Calculated properties

When KInSn₂ [C222₁] (start: r²SCAN) is calculated with G0W0@r²SCAN, the minimum direct G0W0 band gap (r2SCAN starting point) is 0.81 eV and the energy difference between the lowest direct and fundamental quasiparticle gaps (G₀W₀, r²SCAN starting point) is 0.29 eV.
When RbRuO₂ [I-42d] is calculated with r²SCAN, the calculated band gap is 0.00 eV.
We ran r²SCAN on ThFeAsN [P4/nmm] and found that its magnetic moment per atom is 0.00 Bohr magnetons per atom.
When Be₃ZrN₃ [P-6m2] is calculated with r²SCAN, the largest atom-resolved magnetic moment is 0.32 μ_B and the saturation magnetisation μ_0M_s is 0.00 T.